Calculated properties

Formula & Space group & System & Theory & Result \\
\hline
zircon-type HfSiO$_4$ & - & aluminum–aluminum defect pair ($\mathrm{Al_{Si}}$–$\mathrm{Al_{Si}}$), charge 0, C1 symmetry & r2SCAN & average distance between the defect Al atom and 3 neighboring O atoms 1.704 Å; O-O bond distance at the defect site 1.486 Å; total spin moment m$_{spin}$ 0 μ_B \\
cubic Y2O3 & Ia-3 & Al on Y's site next to Ge on Y's site, charge -1, C1 symmetry & RPBE at r²SCAN's lattice & average distance between the defect Al atom and 3 neighboring O atoms 1.840 Å \\